{"compound": "4H-SiC(0001) with one OH on every top-layer Si atom", "system": "ordered monolayer of the silanetriol C11H24O3Si (O-H* + R-Si(OH)3 → O-Si(OH)2R* + H2O, R = undec-10-enyl), grafting density 3.49 molecules/nm², 2 per simulation cell", "method": "rev-vdW-DF2", "remark": "not checked against measurements; on the hexagonally stacked one of this polytype's two terraces; the silanes aren't cross-linked", "reaction energy per molecule (from the uncoated surface and the gas, negative if favourable) [eV]": -1.17, "reaction energy per area (from the uncoated surface and the gas, negative if favourable) [eV/nm²]": -4.1}
{"compound": "bare (100) surface of TiC", "system": "ordered monolayer of the amine C4H11N (R-NH2 → RNH2*, R = butyl), grafting density 5.36 molecules/nm², 1 per simulation cell", "method": "r2SCAN+rVV10 on rev-vdW-DF2 geometries", "remark": "not checked against measurements", "reaction energy per molecule (from the uncoated surface and the gas, negative if favourable) [eV]": -1.12, "work function of the uncoated surface [eV]": 4.54}